DFT results

- alpha-quartz SiO2 (P3221), vanadium (V, which isn't a vacancy) on Si's site, in its lowest form at each charge: r²SCAN (remark: the supercell may bias an open shell's anisotropy; not checked against measurements) slope of the formation energy with tensile biaxial strain in the (001) plane (charge 0) -53 meV/%, slope of the formation energy with tensile strain under uniaxial stress along [100] (charge 0, minimum over orientations) -32 meV/%, slope of the formation energy with tensile strain under uniaxial stress along [100] (charge 0, maximum over orientations) -1 meV/%
- gaseous ReI6: ωB97M-V//PBE0-D3(BJ) (remark: spin-contaminated; a species has a lower, rearranged form) ground-state spin multiplicity 2
- the reaction BCl2* → BCl* + Cl* on W(110): harmonic transition-state theory on RPBE//rev-vdW-DF2 log10 of the forward rate constant in s⁻¹ (200 °C) 12.5, log10 of the forward rate constant in s⁻¹ (300 °C) 12.6, log10 of the forward rate constant in s⁻¹ (400 °C) 12.7, log10 of the backward rate constant in s⁻¹ (300 °C, per site at unit coverages) 0.7
- cubic trimolybdenum silicide (Pm-3n), isolated [111] nanowire with a diameter of 0.42 nm, made, periodic Mo6Si2 cell of 8 atoms, current parallel to the wire, at 300 K: r²SCAN (remark: not checked against measurements; partly reconstructed from the ideal cut) ballistic conductance (Fermi level shifted by -0.2 eV) 0.0229 G₀, ballistic conductance (Fermi level shifted by -0.1 eV) 0.0005 G₀, ballistic conductance (Fermi level shifted by +0.1 eV) 0.0009 G₀, ballistic conductance (Fermi level shifted by +0.2 eV) 0.0397 G₀
- cubic Y2O3 (Ia-3), interstitial N: r²SCAN (remark: the guest may have taken a host atom's site) distance from the N atom to its nearest neighbour, Y (charge -3) 2.15 Å
- gas-phase reaction HfCl4 + Si(NH2)4 → Hf(NHSi(NH2)3)Cl3 + HCl, second reactant: a molecular model of an amino group; surface modeled: silicon nitride: ωB97X-D3(BJ) (remark: the new group bends back onto the metal, which a surface may not allow) Hf-N distance (new bond in the first product) 2.04 Å, Hf-N Mayer bond order (new bond in the first product) 1.06, Hirshfeld charge on the Hf in the first product 0.63 e
- a-InGaZnO4 model prepared by cooling at 3 K/ps, Ga atom (bonded to 4 O; 2.73 Å from the defect) at an O vacancy (charge +2; the missing O was bonded to 1 In and 2 Ga; nearest metals Ga at 2.4 Å, Zn at 2.7 Å, Ga at 2.7 Å, In at 2.8 Å and Zn at 2.8 Å): HSE06 on r²SCAN geometries (remark: such values missed their lab check; a learned potential made the glass) quadrupole coupling C_Q of ⁷¹Ga 19.7 MHz
- H-loss channel forming Ga(AsH3)⁻ in DEA to gaseous GaH(AsH3): CCSD(T)//ωB97X-D3(BJ) (remark: not checked against measurements) thermochemical threshold energy at 0 K 2.43 eV
- Cl⁺ fragment ion production via e⁻ + GaCl2Br → GaClBr + Cl⁺ + 2e⁻ in the gas phase: r²SCAN-D4//ωB97X-D3(BJ) (remark: not checked against measurements) thermochemical threshold energy at 0 K 17.06 eV
- an isolated pair of neutral Cl and Cs atoms, lowest electronic state found, the interaction energy over the bare nuclei's repulsion: scalar-relativistic r²SCAN (remark: not checked against measurements) screening function (2 Å apart) 0.000222, screening function (2.2 Å apart) -0.000291, screening function (2.4 Å apart) -0.000621
- the reaction Al(CH3)3Cl* + Ir(CO)3* → Ir(CH3)(CO)3* + Al(CH3)2Cl* on Al/Ir-terminated IrAl(110): optB88-vdW//rev-vdW-DF2 (remark: this method puts whole depositions too far uphill) reaction energy (each species adsorbed separately) -0.85 eV
- tetragonal (P42/nmc) HfO2 with Sn on 6.25% of the cation sites, stress-free, one quasi-random Hf30Sn2O64 cell: GGA-PBEsol (remark: not checked against measurements) shortest edge of the pseudocubic cell 5.056 Å, middle edge of the pseudocubic cell 5.058 Å, longest edge of the pseudocubic cell 5.199 Å